Formula & Symmetry & System & Method & Lowest optical phonon frequency at Γ (imaginary shown as negative) [1/cm] \\
\hline
nickel trialuminide & No. 47 & (001) plane strained biaxially by +1.6%, remaining dimensions unchanged & PBEsol & 121.4 \\